First-principles data

molecular O₂ interstitial defect in low-density a-InGaZnO₄ (5.24 g/cc), charge -1, as a superoxide ion, with O bonded to Zn at 2.00 Å, and O bonded to In at 2.32 Å; r2SCAN meta-GGA (remark: a learned potential made the glass); bond length d(O-O): 1.325 Å; highest harmonic wavenumber of the defect with the host atoms frozen: 1187 cm^-1; mean Bader atomic charge Q_B of the specified O atoms: -0.38 e
interstitially incorporated O₂ molecule in amorphous indium-gallium oxide (In:Ga molar ratio of 3:1), charge 0, as a triplet O2 molecule, with O bonded to no metal, and O bonded to In at 2.49 Å; r2SCAN meta-GGA (remark: a learned potential made the glass); bond length d(O-O): 1.213 Å; highest harmonic wavenumber of the defect with the host atoms frozen: 1499 cm^-1; mean Bader atomic charge Q_B of the specified O atoms: -0.08 e
peroxide-type STH defect (q = +2) in a-InGaZnO (In/Ga/Zn = 2/3/1), charge +2, as a peroxide ion, with O bonded to Ga at 1.91 Å, Ga at 2.11 Å, and O bonded to Zn at 1.92 Å, In at 2.06 Å; r2SCAN meta-GGA (remark: a learned potential made the glass; the holes would rather be in the valence band); bond length d(O-O): 1.476 Å; highest harmonic wavenumber of the defect with the host atoms frozen: 869 cm^-1; mean Bader atomic charge Q_B of the specified O atoms: -0.70 e
interstitial O in amorphous In-Ga-Zn oxide (In:Ga:Zn = 2:1:2), charge 0, as a peroxide ion, with O bonded to Ga at 1.93 Å, In at 2.32 Å, In at 2.50 Å, and O bonded to Ga at 1.99 Å, Zn at 2.05 Å; r2SCAN meta-GGA (remark: a learned potential made the glass); bond length d(O-O): 1.488 Å; highest harmonic wavenumber of the defect with the host atoms frozen: 860 cm^-1; mean Bader atomic charge Q_B of the specified O atoms: -0.71 e
self-trapped holes (a peroxide at charge +2) in amorphous In-Ga-Zn oxide (In:Ga:Zn = 1:4:1), charge +2, as a peroxide ion, with O bonded to Ga at 1.96 Å, In at 2.28 Å, and O bonded to In at 2.12 Å, In at 2.26 Å, In at 2.61 Å; r2SCAN meta-GGA (remark: a learned potential made the glass; the holes would rather be in the valence band); bond length d(O-O): 1.528 Å; highest harmonic wavenumber of the defect with the host atoms frozen: 810 cm^-1; mean Bader atomic charge Q_B of the specified O atoms: -0.71 e
interstitial O₂ molecule in amorphous In-Ga-Zn oxide (In:Ga:Zn = 1:2:1), charge -1, as a superoxide ion, with O bonded to Ga at 2.03 Å, In at 2.40 Å, and O bonded to no metal; r2SCAN meta-GGA (remark: a learned potential made the glass); bond length d(O-O): 1.335 Å; highest harmonic wavenumber of the defect with the host atoms frozen: 1144 cm^-1; mean Bader atomic charge Q_B of the specified O atoms: -0.39 e
interstitially incorporated O₂ molecule in amorphous gallium-zinc oxide (Ga:Zn molar ratio of 1:2), charge q = 0, triplet-state O₂, no bonds from either O to metal cations; r2SCAN meta-GGA (remark: a learned potential made the glass); bond length d(O-O): 1.207 Å; highest harmonic wavenumber of the defect with the host atoms frozen: 1587 cm^-1; mean Bader atomic charge Q_B of the specified O atoms: -0.03 e
O_i in amorphous Ga₂O₃, charge 0, as a peroxide ion, with O bonded to Ga at 1.92 Å, Ga at 2.08 Å, and O bonded to Ga at 1.89 Å, Ga at 2.10 Å; r2SCAN meta-GGA (remark: a learned potential made the glass); bond length d(O-O): 1.447 Å; highest harmonic wavenumber of the defect with the host atoms frozen: 948 cm^-1; mean Bader atomic charge Q_B of the specified O atoms: -0.70 e
interstitially incorporated O₂ molecule in amorphous indium-zinc oxide (In:Zn molar ratio of 1:5), charge 0, as a triplet O2 molecule, with O bonded to Zn at 2.35 Å, Zn at 2.46 Å, and O bonded to Zn at 2.43 Å; r2SCAN meta-GGA (remark: a learned potential made the glass); bond length d(O-O): 1.237 Å; highest harmonic wavenumber of the defect with the host atoms frozen: 1349 cm^-1; mean Bader atomic charge Q_B of the specified O atoms: -0.14 e
interstitial O₂ molecule in amorphous In-Ga-Zn oxide (In:Ga:Zn = 5:1:3), charge q = 0, triplet-state O₂, no bonds from either O to metal cations; r2SCAN meta-GGA (remark: a learned potential made the glass); bond length d(O-O): 1.213 Å; highest harmonic wavenumber of the defect with the host atoms frozen: 1524 cm^-1; mean Bader atomic charge Q_B of the specified O atoms: -0.07 e
self-trapped holes (peroxide, charge state +2) in amorphous Ga-Zn-O (Ga:Zn = 2:1), charge +2, as a peroxide ion, with O bonded to Ga at 1.96 Å, Zn at 2.22 Å, and O bonded to Ga at 1.94 Å, Ga at 1.96 Å; r2SCAN meta-GGA (remark: a learned potential made the glass); bond length d(O-O): 1.475 Å; highest harmonic wavenumber of the defect with the host atoms frozen: 909 cm^-1; mean Bader atomic charge Q_B of the specified O atoms: -0.71 e
an interstitial O2 molecule in amorphous In-Ga-Zn oxide (In:Ga:Zn = 10:1:1), charge 0, as a triplet O2 molecule, with O bonded to no metal, and O bonded to no metal; r2SCAN meta-GGA (remark: a learned potential made the glass); bond length d(O-O): 1.216 Å; highest harmonic wavenumber of the defect with the host atoms frozen: 1494 cm^-1; mean Bader atomic charge Q_B of the specified O atoms: -0.08 e
an interstitial O2 molecule in amorphous In-Ga-Zn oxide (In:Ga:Zn = 3:2:1), charge -2, as a peroxide ion, with O bonded to Zn at 2.18 Å, In at 2.25 Å, In at 2.28 Å, and O bonded to Ga at 1.97 Å, Ga at 2.31 Å; r2SCAN meta-GGA (remark: a learned potential made the glass); bond length d(O-O): 1.471 Å; highest harmonic wavenumber of the defect with the host atoms frozen: 896 cm^-1; mean Bader atomic charge Q_B of the specified O atoms: -0.72 e
a-In-Ga-Zn-O (In:Ga:Zn = 4:1:1) containing an O_i defect, charge 0, as a peroxide ion, with O bonded to In at 2.22 Å, In at 2.30 Å, In at 2.30 Å, and O bonded to In at 2.16 Å, In at 2.17 Å; r2SCAN meta-GGA (remark: a learned potential made the glass); bond length d(O-O): 1.473 Å; highest harmonic wavenumber of the defect with the host atoms frozen: 893 cm^-1; mean Bader atomic charge Q_B of the specified O atoms: -0.71 e
a-In-Ga-Zn-O (In:Ga:Zn = 3:1:1) containing an O_i defect, charge 0, as a peroxide ion, with O bonded to Zn at 2.01 Å, Zn at 2.01 Å, Zn at 2.09 Å, and O bonded to Zn at 1.95 Å, In at 2.42 Å, Zn at 2.46 Å; r2SCAN meta-GGA (remark: a learned potential made the glass); bond length d(O-O): 1.494 Å; highest harmonic wavenumber of the defect with the host atoms frozen: 857 cm^-1; mean Bader atomic charge Q_B of the specified O atoms: -0.71 e
interstitial O in amorphous Ga-Zn oxide (Ga:Zn = 5:1), charge 0, as a peroxide ion, with O bonded to Ga at 2.06 Å, Ga at 2.07 Å, and O bonded to Ga at 1.93 Å, Ga at 2.06 Å; r2SCAN meta-GGA (remark: a learned potential made the glass); bond length d(O-O): 1.480 Å; highest harmonic wavenumber of the defect with the host atoms frozen: 874 cm^-1; mean Bader atomic charge Q_B of the specified O atoms: -0.71 e
self-trapped holes (peroxide, charge state +2) in amorphous In-Zn-O (In:Zn = 1:2), charge +2, as a peroxide ion, with O bonded to Zn at 2.06 Å, In at 2.21 Å, In at 2.49 Å, and O bonded to Zn at 1.99 Å, In at 2.16 Å; r2SCAN meta-GGA (remark: a learned potential made the glass; the holes would rather be in the valence band); bond length d(O-O): 1.522 Å; highest harmonic wavenumber of the defect with the host atoms frozen: 815 cm^-1; mean Bader atomic charge Q_B of the specified O atoms: -0.73 e
oxygen interstitial defect in a-In-Ga-O, In/Ga = 2/1, charge 0, as a peroxide ion, with O bonded to Ga at 1.90 Å, In at 2.28 Å, and O bonded to Ga at 1.89 Å, In at 2.48 Å; r2SCAN meta-GGA (remark: a learned potential made the glass); bond length d(O-O): 1.494 Å; highest harmonic wavenumber of the defect with the host atoms frozen: 867 cm^-1; mean Bader atomic charge Q_B of the specified O atoms: -0.71 e
an interstitial O2 molecule in amorphous In-Ga-Zn oxide (In:Ga:Zn = 2:1:1), charge 0, as a triplet O2 molecule, with O bonded to In at 2.61 Å, and O bonded to Zn at 2.30 Å; r2SCAN meta-GGA (remark: a learned potential made the glass); bond length d(O-O): 1.218 Å; highest harmonic wavenumber of the defect with the host atoms frozen: 1467 cm^-1; mean Bader atomic charge Q_B of the specified O atoms: -0.10 e
an interstitial O2 molecule in amorphous In-Ga-Zn oxide (In:Ga:Zn = 1:1:4), charge -2, as a peroxide ion, with O bonded to Ga at 2.07 Å, Zn at 2.07 Å, Zn at 2.14 Å, and O bonded to Zn at 2.03 Å, Zn at 2.15 Å; r2SCAN meta-GGA (remark: a learned potential made the glass); bond length d(O-O): 1.502 Å; highest harmonic wavenumber of the defect with the host atoms frozen: 798 cm^-1; mean Bader atomic charge Q_B of the specified O atoms: -0.72 e
(O₂)_i in a-In₂O₃, charge -2, as a peroxide ion, with O bonded to In at 2.17 Å, In at 2.29 Å, and O bonded to In at 2.19 Å, In at 2.32 Å; r2SCAN meta-GGA (remark: a learned potential made the glass; in a larger cell the conduction band may take its electrons); bond length d(O-O): 1.484 Å; highest harmonic wavenumber of the defect with the host atoms frozen: 864 cm^-1; mean Bader atomic charge Q_B of the specified O atoms: -0.72 e
interstitial O₂ molecule in amorphous In-Ga-Zn oxide (In:Ga:Zn = 4:2:3), charge -2, as a peroxide ion, with O bonded to Ga at 1.98 Å, Zn at 2.01 Å, and O bonded to In at 2.24 Å, In at 2.29 Å, Zn at 2.31 Å; r2SCAN meta-GGA (remark: a learned potential made the glass); bond length d(O-O): 1.471 Å; highest harmonic wavenumber of the defect with the host atoms frozen: 875 cm^-1; mean Bader atomic charge Q_B of the specified O atoms: -0.72 e